Within PBE, trigonal Co-Al-Fe compound Co₃Al₂Fe (P3̄m1) is found to have a direction-averaged resistivity scaling figure of merit (ρ0λ) of 17.93 10⁻¹⁶ Ω m², a (ρλ)_ab of 15.78 10⁻¹⁶ Ω m² and a c-axis resistivity–mean free path product of 24.64 10⁻¹⁶ Ω m².